| Compound | Space group | Case | Method | Unit-cell parameter a [Å] | Lattice parameter c [Å] | Average distance from the dopant site to its 4 nearest neighbors [Å] | Change in average atomic volume [%] |
|---|---|---|---|---|---|---|---|
| Zn3SeTe2 | I-4m2 | I substituting for Te, 1 in 10 | PBEsol | 4.217 | 17.84 | 2.814 | 1.742 |